DFT results

Q: What does r2SCAN + SOC give for CsLiCu2Cl4 (space group I222)?
A: The r2SCAN E_g w/ SOC is 2.78 eV.

Task: estimate the r2SCAN + SOC result for Ba2SrWO6 (space group P21/c).
Answer: r2SCAN E_g w/ SOC 3.36 eV